Calculated properties

1. beta-Si3N4, Nb_Si center: DD-RSH-CAM (remark: less sure for a partly filled d or f shell; an unsure finite-size correction; the carriers may be the host's own; a charge may not be stable; this method missed its lab check) transition level above valence band (-4/-5) 6.49 eV, transition level below conduction band (-4/-5) 0.39 eV
2. amorphous InGaZnO4 with a low mass density of 4.75 g cm⁻³, O atom (bonded to 1 Ga and 2 Zn at 1.81 to 1.99 Å), melt-quench model no. 3, without defects: DFT (r2SCAN) (remark: such values missed their lab check; a learned potential made the glass) quadrupole coupling C_Q of ¹⁷O 5.63 MHz, field-gradient asymmetry η 0.27